According to r²SCAN, monoclinic Al5 As5 P1 Sb1 in Cm has an E_f of -0.42 eV/atom. At the PBEsol level, InAlO3 in R3m shows an E_f of -1.96 eV/atom. At the PBE+U level, ErGdAg2Bi in P42/mnm shows an E_f of -0.40 eV/atom. According to r²SCAN, orthorhombic Al3 Cu1 Ni1 Ru3 in Amm2 (remark: doubtful: it includes the strain energy of another functional's geometry) has an E_f of -0.44 eV/atom. At the PBEsol level, tetragonal Ba1 Nb1 O2 P1 in P4/mmm shows an E_f of -1.95 eV/atom. At the PBEsol level, tetragonal TcO2 (technetium dioxide) in I41/amd shows an E_f of -1.25 eV/atom. In experiments on TcO2 (P21/c), the formation enthalpy is -103.7 kcal/mol, or -1.499 eV/atom (298 K). At the PBE+U level, CaNiP2O7 in P-1 shows an E_f of -2.74 eV/atom. According to r²SCAN, tetragonal Na2 S4 Si1 Sr1 in P-421m has an E_f of -1.41 eV/atom. At the vdW-DF-cx level, tetragonal Fe3 Ni2 in P4/mmm shows an E_f of -0.02 eV/atom. According to rSCAN, Be4SeTe3 in P-4m2 (remark: doubtful: it includes the strain energy of another functional's geometry) has an E_f of -0.57 eV/atom. According to PBE, hexagonal La1 Li1 Ni1 in P-62m has an E_f of -0.18 eV/atom. According to PBEsol, WPtSi in Pnma has an E_f of -0.34 eV/atom. At the LDA level, Zn2Ga2Te5 in P-3m1 shows an E_f of -0.17 eV/atom. At the PBE+D3(BJ) level, ReSeTe in P-6m2 shows an E_f of 0.07 eV/atom. At the PBEsol level, monoclinic Pb3 Se2 Sn1 Te2 in C2/m shows an E_f of -0.42 eV/atom. According to PBE, orthorhombic Co3 Dy2 Ga9 in Cmcm has an E_f of -0.48 eV/atom.